DFT results

compound & case & functional & remark & result \\
\hline
(101)-oriented alpha-cristobalite SiO$_{2}$ with 4.9 Q3 Si-OH surface sites per nm² & band of the Si-H stretch of SiH3 bonded to O (the lower in wavenumber of 2 such; one mode per cell) at the reacting site before the step O-SiH3* + H2O → O-SiH2(OH)* + H2 (earlier: SiH3(NiPr2) binds at O-H and loses NiPr2 as HNiPr2), 1.6 nm² supercell & rev-vdW-DF2 & such values missed their lab check in r2SCAN+rVV10 & harmonic normal-mode frequency 2127 cm-1 \\
Ca-alloyed SrTiO$_{3}$ perovskite with 4 Ca on the Sr sublattice per 8 formula units & one quasi-random cell, (001) film at -2% biaxial strain, space group P42mc, pseudocubic axes a ≤ b, single domain at 0 K and fixed strain & r²SCAN+rVV10 with PBEsol's Born charges and ε∞ & this method missed its lab check; the perovskite cell's tilts and polarity may come from its cation order; a very soft mode makes the permittivity uncertain normal to the film; for one orientation of the dopants; the cell is polar, so this may be a frozen ferroelectric's response; omits the quantum motion that keeps real SrTiO3 non-polar & mean zero-frequency dielectric permittivity ε(0) 55.4; out-of-plane ε(0) 36.6; static relative permittivity along the a axis 64.8; static ε$_{r}$ along b 64.8; ε$_{c}$(0) 36.6 \\
C vacancy near the interface of SiO2 on 4H-SiC(11-20) & 4H-SiC region, 6.8 Å from interface no. 2, 4 Si in the site's first coordination shell & TASK & one site in one model; the same calculation in HSE06 missed its lab check & effective Hubbard correlation energy U of the defect at charge +1 0.04 eV; effective Hubbard correlation energy U of the defect at charge 0 1.28 eV; effective Hubbard correlation energy U of the defect at charge -1 -0.28 eV \\
Cu$_{2}$O(100) with 5.6×10¹⁴ cm⁻² bridging OH (copper native oxide model) & reaction Ru(EtCp)(NC4H4) → Ru(NC4H4)* + EtCp* (Ru(EtCp)(NC4H4) = (ethylcyclopentadienyl)(pyrrolyl)ruthenium), 1.43 nm² surface unit cell & optB88-vdW//r²SCAN+rVV10 & not checked against measurements & reaction energy with the products still adsorbed, referenced to the separated reactants 1.12 eV \\
bare Ru(0001) & reaction Ru(EtCp)2 → Ru(EtCp)* + EtCp* (Ru(EtCp)2 = bis(ethylcyclopentadienyl)ruthenium), 1.01 nm² cell & optB88-vdW//r²SCAN+rVV10 & not checked against measurements & reaction energy with the products still adsorbed, referenced to the separated reactants -3.44 eV \\
reaction Ti(N(CH3)2)2(NH2)(Cp)* → Ti(N(CH3)2)2(Cp)* + NH2* on N/Ti-terminated TiN(100) & - & rev-vdW-DF2 & this method puts whole depositions too far uphill & reaction energy with each species adsorbed separately 0.01 eV \\
amorphous InGaZnO$_{4}$ & Zn atom (bonded to 4 O; 3.77 Å from the defect) at interstitial H (charge +1; as a hydroxyl; nearest metals Zn at 2.4 Å, In at 2.7 Å, In at 2.9 Å, Zn at 2.9 Å and In at 2.9 Å) & r2SCAN & such values missed their lab check; a learned potential made the glass; includes a lasting rearrangement of the glass & zinc-67 quadrupolar coupling C_Q 26.3 MHz; EFG asymmetry parameter η 0.76 \\
gas-phase ion-pair formation e⁻ + AlH3(OMe2) → AlH2(OMe2)⁺ + H⁻ + e⁻ & - & B2GP-PLYP-D3(BJ)//ωB97X-D3(BJ) & not checked against measurements & thermochemical reaction threshold ΔE(0 K) 8.29 eV \\
CH$_{3}$C(CH$_{2}$)CH$_{2}$* → CH$_{3}$C(CH)CH$_{2}$* + H* on Al/Rh-terminated RhAl(110) & - & rev-vdW-DF2 & this method missed its lab check & E$_{a}$ from the adsorbed reactant 0.85 eV \\
bixbyite In$_{2}$O$_{3}$ & nickel on the indium site (Ni$_{In}$), most stable geometry for each charge state & r2SCAN & the supercell may bias an open shell's anisotropy; not checked against measurements & P$_{min}$ (q = 0), lowest principal value of the elastic dipole tensor P$_{ij}$ (P > 0 for expansion) -13.2 eV; middle principal value of the elastic dipole tensor P$_{ij}$ at q = 0 (positive = expands the crystal) -9.8 eV; P$_{1}$ in the 0 charge state (elastic dipole principal values ordered P$_{1}$ ≥ P$_{2}$ ≥ P$_{3}$, positive for dilatation of the crystal) -7.7 eV \\
van der Waals stack of 5 MoS$_{2}$ sheets in the order AbA, BcB, AbA, BaB, AbA & site order: bottom to top, uppercase = anion & optB86b-vdW & not checked against measurements & lattice constant set equal to that of the freestanding monolayer 3.161 Å; interlayer E$_{bind}$ (per interface) 25.29 meV/Å²; Δφ (electrostatic potential in vacuum, above minus below) -0.1 mV; 2D electric polarization along the upward surface normal -0.001 pC/m \\
Ge(111) with an adlayer of H & band of the bend of GeH bonded to three Ge (2 modes per cell) at the reacting site before the step AsH3(g) + H* → AsH2* + H2(g) (at a surface Ge atom), 1.2 nm² supercell & rev-vdW-DF2 & - & intensity-weighted ⟨ν̃_harm⟩ 531 cm-1 \\
SiH$_{2}$F$_{2}$/Ir(211) & - & detailed balance with unit sticking on rev-vdW-DF2 & this method missed its lab check on binding energies; some starts fell apart, so it may be short-lived & lg(k$_{des}$/s⁻¹) at T = 200 °C 12.2; lg(k$_{des}$/s⁻¹) at T = 300 °C 12.6; lg(k$_{des}$/s⁻¹) at T = 400 °C 12.8 \\
α-AlF3(01-12) with one added AlF3 unit & ligand transfer F* + Sn(acac)2 → acac* + SnF(acac), which hands acac to the added Al atom (originally bonded to 5 F), 1.92 nm² cell & RPBE//r²SCAN+rVV10 & r2SCAN+rVV10 missed its lab check on barriers; a barrierless path may exist; a lower path may exist & activation energy from the adsorbed state 0.33 eV; transition-state energy relative to the separated reactants 0.91 eV; activation energy of the reverse reaction, measured from the adsorbed products 1.96 eV \\
anatase TiO$_{2}$ supercell of 16 formula units with 1 Al and 1 Ta substituting for Ti & stress-free orthorhombic cell (Pmm2), most stable ordering examined, axes of the anatase prototype with a ≤ b & r²SCAN+rVV10 & not checked against measurements & a-axis lattice constant 3.773 Å; b-axis length 3.775 Å; c 9.537 Å; V per formula unit 33.97 Å3 \\
amorphous HfO$_{2}$ with 6.7 OH/nm² & reaction O-[C3H9Si]* + HfCp2Cl2 → O-Hf(C5H5)2Cl* + [C3H9Si]Cl (HfCp2Cl2 = dichlorobis(cyclopentadienyl)hafnium) at a full inhibitor layer of (dimethylamino)trimethylsilane (bound by SiMe3(NMe2) + H* → SiC3H9* + C2H7N; 2.5 per nm²), less one molecule per cell,, 1.19 nm² surface unit cell & r²SCAN+rVV10 & one patch of a glass that a learned potential made & transition-state Bader charge of the reacting O atom -1.41 e; transition-state Bader charge of the reacting Si atom 2.90 e; transition-state Bader charge of the reacting Hf atom 2.32 e; transition-state Bader charge of the reacting Cl atom -0.75 e \\